Bi2 Ni1 Ru1 Ti2 in I$\bar{4}$2d, no. 122, ε$_{biax}$ = +0.8% in the (001) plane | r²SCAN | V/N 19.5 Å³ per atom